Calculated properties

Task: estimate the r²SCAN result for HfTi2Li3 (space group P4/mmm) (remark: without LO-TO splitting).
Answer: highest phonon wavenumber at q = 0 (without LO–TO splitting) 421 cm-1